Calculated properties

(110) tetragonal Ca4ZrPd5 surface (P4/mmm), 9.7 Å film | r²SCAN | computed energy band gap 0.00 eV
(110) triclinic Gd3CuO6 surface (P-1), 11.8 Å film | HISS (remark: doubtful: the cells may differ in a second way, such as a distortion that only some of them made, so their differences needn't come from the stated change) | computed energy band gap 2.57 eV
(100) tetragonal FePd3 surface (I4/mmm), 3.8 Å film | BLYP | computed energy band gap 0.00 eV [experimental value: bulk FePd3 (Pm-3m): band gap = 0 eV (a metal, no gap)]
(100) tetragonal TiPt3 surface (I4/mmm), 7.8 Å film | HSE | computed energy band gap 0.00 eV
Ac4Cd4AsP3O4 (I4mm) | TASK | computed energy band gap 2.02 eV
B4As3P (P-43m) | HSE | computed energy band gap 1.85 eV
TlSe-type In0.5Ga0.5Se | v2-sregTM | computed energy band gap 0.00 eV
orthorhombic RuCo4Ni3 (Pmm2) | HSE | computed energy band gap 0.00 eV
orthorhombic La3SiC2O9F3 (Amm2) | HSE | computed energy band gap 6.69 eV
monoclinic V2Mo5 (C2/m) | LDA | computed energy band gap 0.00 eV
(110) tetragonal Nb3IrPt2 surface (P4/mmm), 7.9 Å film | GGA-PBEsol | computed energy band gap 0.00 eV
Hf2TaIr (P4/mmm), (110) surface, 6.9 Å film | HSEsol | computed energy band gap 0.00 eV
(010) orthorhombic Sr3Cu2O5 surface (Immm), 5.9 Å film | r²SCAN | computed energy band gap 0.38 eV
tetragonal CaZnGa3 (I4mm) | r²SCAN+SOC | computed energy band gap 0.00 eV
TiTe4, (110) film, about 14 Å thick | r²SCAN | computed energy band gap 0.00 eV
triclinic ordered In0.5Ga0.5AlBP3 (P1) | HSE | computed energy band gap 1.46 eV
TaNbCrRu, (110) film, about 11 Å thick | SG4 | computed energy band gap 0.00 eV
IrCu2 (P-3m1), (0001) surface, 18.8 Å film | GGA-PBEsol | computed energy band gap 0.00 eV
(110) tetragonal ordered Ba0.5Ca0.5Au surface (P4/mmm), 8.0 Å film | r²SCAN+D4 | computed energy band gap 0.00 eV
orthorhombic Al3B2P5 (Imm2) | HSE | computed energy band gap 1.31 eV
(010) monoclinic LaY3S6 surface (P21/m), 4.0 Å film | HSE | computed energy band gap 3.68 eV
(001) monoclinic RbSmC2O6 surface (C2/c), 10.0 Å film | GGA-PBEsol | computed energy band gap 0.00 eV
monoclinic Sr3Al2Ge4 (C2/m) | HSE | computed energy band gap 0.00 eV
orthorhombic Cr2O3 (Immm) | HSE (remark: not the ground state) | computed energy band gap 2.79 eV [experimental value: Cr2O3 (eskolaite, R-3c): band gap = 3.5 eV]